Calculated properties

formula  symmetry  case  functional  result
TiNb₂Ru₃(110) surface  P4/mmm, No. 123  10.7 Å film  r²SCAN  work function 4.4 eV
BaPtGa  P4/nmm, No. 129  -  SevenNet-l3i5 (machine-learned potential)  shear modulus (Hill average) 12.36 GPa; Young's modulus (Hill average) 34.58 GPa; elastic constant C11 76.50 GPa; elastic constant C12 38.30 GPa; elastic constant C13 52.81 GPa; elastic constant C33 79.89 GPa